{"formula": "Al₃AsSb₂ (0 1 0) surface", "sg": "No. 44", "case": "d_slab = 12.7 Å", "xc": "PBE+D3", "remark": "doubtful: it includes the strain energy of another functional's geometry", "surface energy [J/m2]": 0.71}
{"formula": "ordered Sn₀.₅Si₀.₅O₂", "sg": "No. 4", "xc": "DFT (PBE)", "mean electron effective mass [m_e]": 0.61}
{"formula": "MgCoO₂", "sg": "No. 7", "case": "V_{O}⁰ (next to 3 Co and 1 Mg), 32-atom host supercell", "xc": "hybrid DFT (HSE06)", "net spin moment of the cell [μB]": 0.000, "largest spin moment on one atom [μB]": 2.452}
{"formula": "SnGeSi₂O₈", "sg": "No. 5", "xc": "MACE-MPA-0 (machine-learned potential)", "elastic Debye temperature [K]": 355.9}